rev-vdW-DF2 gives Rh(CH₂CHCH₂)₂(CH₂CHCH) on Rh(100) (remark: a bond is so stretched that an adsorbate may be little more than its pieces; some starts fell apart, so it may be short-lived) a net charge of the adsorbed species by Bader analysis of -0.47 e, a change in work function due to adsorption of one adsorbate per 1.82 nm² of -0.80 eV and a top harmonic vibrational frequency of the adsorbed species of 3064 1/cm.

r²SCAN predicts that N_{O}-Si_{Y} in cubic Y₂O₃ (charge +2, on the Y site with 6 O at 2.25 to 2.33 Å, atom: Si with 3 O at 1.67 to 1.68 Å and 1 N at 1.74 Å, part of the defect) has a QTAIM atomic charge of Si in the ground state of 3.14 e.

HSE06//r²SCAN+rVV10 predicts that Si(111) bearing one F per top Si atom, following adsorption of 1.7 F per nm² (in-plane supercell area: 1.15 nm2) (remark: a rebuilt layer, which a real surface needn't reach; r2SCAN+rVV10 missed its lab check on level shifts) has a valence band maximum of the slab's upper half relative to vacuum of -7.12 eV and a LUMO energy of the top half of the slab with respect to the vacuum level of -5.45 eV.

transition-state theory on RPBE//r²SCAN+rVV10 predicts that the reaction ZnEt* → Zn* + Et* (further dissociation; following ZnEt2 → ZnEt* + Et*; the grafted Zn is bonded to one O of the surface) on clean monoclinic ZrO₂(1̄11) (1.33 nm² simulation cell) (remark: not checked against measurements; the saddle may be that of another motion) has a log10[k(100 °C)/s⁻¹] of -21.5, a log10[k(200 °C)/s⁻¹] of -14.4, a log10[k(300 °C)/s⁻¹] of -9.8 and a log10[k(400 °C)/s⁻¹] of -6.6.

harmonic transition-state theory on r²SCAN+rVV10//rev-vdW-DF2 gives SiH₂Cl₂(ads) → SiH₂Cl(ads) + Cl(ads) on Si-terminated TaSi₂(101̄2) at an Cl precoverage of 9.2 nm⁻² (periodic surface cell of 1.53 square nanometres) (remark: the same calculation in rev-vdW-DF2 missed its lab check on clean surfaces' barriers; the surface itself rearranges; the layer rearranges into a higher form than its reference, and a lower one may exist; an adsorbed state may be short-lived; the layer has a lower arrangement that the search missed; counts from the reactant's rearranged layer; the top may be too high, as its layer is in a higher form than the reactant's; may include a further rebuilding of the surface; the layer is metastable; only an estimate, as no saddle converged) a log10 of the reverse rate constant in s⁻¹ at 300 °C, per site at unit coverages of -0.8.

transition-state theory with Eckart tunneling on r²SCAN-D4//ωB97X-D3(BJ) predicts that the gas-phase protolysis Ti(N(CH3)2)3Cp + HCOOH → Ti(N(CH3)2)2(HCOO)Cp + HN(CH3)2 (remark: the same calculation in ωB97M-V missed its lab check on rates; a lower saddle may exist; overstated, as the saddle lies below the reactants) has a log10 k at 100 °C (high-pressure limit, k in cm³ molecule⁻¹ s⁻¹) of -9.7, a log10 k at 200 °C (high-pressure limit, k in cm³ molecule⁻¹ s⁻¹) of -10.9, a log10 k at 300 °C (high-pressure limit, k in cm³ molecule⁻¹ s⁻¹) of -11.8 and a log10 k at 400 °C (high-pressure limit, k in cm³ molecule⁻¹ s⁻¹) of -12.4.

LAK on r²SCAN geometries predicts that an O atom (bonded to 2 In and 2 Zn; 3.25 Å from the defect) at interstitial H (charge -1; as a hydroxyl; nearest metals Zn at 2.4 Å, Zn at 2.5 Å, Zn at 2.8 Å, Zn at 2.8 Å and Zn at 2.8 Å) in amorphous In-Zn oxide (In:Zn = 1:1) (remark: such values missed their lab check; a learned potential made the glass; it may ionize in a larger cell; metals trap two of the electrons, and in HSE06 such forms are almost never as stable as charge +1) has a ¹⁷O quadrupolar coupling constant C_Q of 2.39 MHz.

r²SCAN with semicore states gives an O atom (bonded to 2 In and 2 Ga at 1.85 to 2.40 Å) in amorphous InGaO_x (In/Ga = 1/2) (pristine, quenched model 8) (remark: such values missed their lab check; a learned potential made the glass; the sign means little, as η is near 1) a ¹⁷O quadrupolar coupling constant C_Q of -4.18 MHz.

DD-RSH-CAM gives the Co_{B} defect in Al₇BN₈ [Cm, no. 8] (chemically ordered alloy) (remark: this method missed its lab check on levels) a ZPL (e⁻ capture at q = 0) of 3.95 eV, a dFC (electron capture, initial charge state 0) of 0.81 eV, an average vibrational quantum for electron capture by a centre of charge 0 of 89 meV, a lower-bound Huang-Rhys factor for capture of an electron by the defect with charge 0 of 9.1, a configuration-coordinate crossing-point barrier for electron capture by the 0 charge state of 3.06 eV and an Eem (radiative e⁻ capture, initial charge 0) of 3.14 eV.

RPBE gives Ge substituting for Rh at the Σ3 (111)[1-10] symmetric tilt grain boundary in CsCl-type RhAl (one solute atom per 0.61 nm²) (remark: not checked against measurements; the fracture surfaces are metastable) a change in ideal work of separation per segregant atom, Rice-Wang thermodynamic model, segregant at its most favourable site on either fracture surface (negative if embrittling) of -1.48 eV.

HSE predicts that the Ni_{Ti} defect in rutile (TiO₂) (N↑ − N↓ equivalent to 1 μB at q = -1 and 2 μB at q = -2) (remark: depends on the cell's size; such values missed their lab check) has a luminescence band width at 0 K for capture of an electron by the defect with charge -1 of 0.56 eV.

r²SCAN+rVV10 gives a C atom (in C2H6N; bonded to 3 H and N, and to Ta of the surface; one of 2 alike) of reacted SiMe2(NMe2)2 (split into C4H12NSi (on Ta) and C2H6N (on Ta)) on bare θ-TaN(0001), ending in Ta (coverage 1.12 per nm²) (remark: the surface is metastable, as it has a lower form; other products may be lower) a shortest C–H bond of 1.09 Å, a largest bond length d(C–H) of 1.14 Å, a d(C–N) of 1.48 Å, an adsorbate–surface C–Ta bond length of 2.51 Å and a perpendicular height above the outermost heavy atom of the adsorbate-free substrate of 2.5 Å.